Calculated properties

We ran r2SCAN+rVV10 shifted to the HSE06 gap on monoclinic C13H8F2O in C2/c and found that its onset of direct absorption at 1 per μm is 4.15 eV, its calculated onset above band gap is 0.10 eV, its onset of direct absorption at 10 per μm is 4.63 eV, its direct absorption at 589 nm is 0.00 per μm and its efficiency of an ideal solar cell 0.5 μm thick by direct absorption is 0.0 %.

When tetragonal LaNb2Os2 in I4/mmm is calculated with r2SCAN meta-GGA, the nearest neighbours (Os–Os) is 2.60 Å, the nearest neighbours (Nb–Os) is 2.61 Å and the nearest neighbours (La–Os) is 3.40 Å.

We ran r2SCAN+rVV10 on Ag2InSe2S in Cc and found that its volume is 25.6 Å³ per atom.

We ran r2SCAN meta-GGA on tetragonal PrIrIn5 in P4/mmm and found that its states at the Fermi level per eV per atom of its element (Pr 5d) is 0.37, its states at the Fermi level per eV per atom of its element (Ir 5d) is 0.30, its states at the Fermi level per eV per atom of its element (In 5s) is 0.045 and its states at the Fermi level per eV per atom of its element (In 5p) is 0.19.